Computed values

| compound | functional | result |
|---|---|---|
| C2/c CaAl4O7(100) on P212121 BaGeO3(001) | r2SCAN+rVV10 | work of separation 1.12 J/m²; shortest distance across 1.82 Å; interface dipole 1.09 eV |
| L-Mg2NF(101) covered by hexagonal SrP(10-10) | r2SCAN+rVV10 | work of separation 1.24 J/m²; shortest distance across 2.33 Å; interface dipole 0.230 eV |
| P4/nmm BiOBr(001) on P42/mnm TiO2(110), fit 2 | r2SCAN+rVV10 | work of separation 0.243 J/m²; shortest distance across 2.98 Å; interface dipole 0.0713 eV |
| hexagonal BeO(0001)A covered by perovskite GdScO3(110) | r2SCAN+rVV10 | work of separation 2.07 J/m²; shortest distance across 1.62 Å; interface dipole -1.26 eV |
| hexagonal MoS2(0001) covered by monoclinic ZnSiO3(100) | r2SCAN+rVV10 | work of separation 0.509 J/m²; shortest distance across 2.43 Å; interface dipole 1.25 eV |
| hexagonal Hf3Al3C5(0001) covered by hexagonal Mg(0001) | r2SCAN+rVV10 | work of separation 1.92 J/m²; shortest distance across 2.80 Å; contact potential 0.607 eV |
| R-3m NaInS2(10-14) on F-43m BAs(110) | r2SCAN+rVV10 | work of separation 0.516 J/m²; shortest distance across 1.92 Å; interface dipole -1.07 eV |
| cubic FeNi3(110) covered by tetragonal MoO2(100), coincidence cell 2 | r2SCAN+rVV10 | work of separation 1.93 J/m²; shortest distance across 1.86 Å; contact potential 1.87 eV |